DFT (r2SCAN) run on Rh-Cu-Al compound RhCu3Al6 (P3m1) finished: cell volume per atom = 15 Å³/atom
r2SCAN+rVV10 run on KCaBeBr5 (potassium calcium beryllium bromide) (C2/c) finished: cell volume per atom = 31 Å³/atom
DFT (r2SCAN) run on Cu-Au-Ga compound Cu12Au3Ga (P4/mmm) finished: cell volume per atom = 13 Å³/atom
r2SCAN+rVV10 run on Y4AgTe2Se (P2/m) finished: cell volume per atom = 27 Å³/atom
DFT (r2SCAN) run on Sr-Zn compound Sr3Zn4 (Cmcm) finished: cell volume per atom = 27 Å³/atom
r2SCAN+rVV10 run on AgAlSeTe (I212121) finished: cell volume per atom = 27 Å³/atom
r2SCAN+U run on Ba4SrPu3O12 (barium strontium plutonium oxide) (C2/m) finished: cell volume per atom = 17 Å³/atom
DFT (r2SCAN) run on Hf2NiSi2 (hafnium nickel silicide) (P4/mbm) finished: cell volume per atom = 16 Å³/atom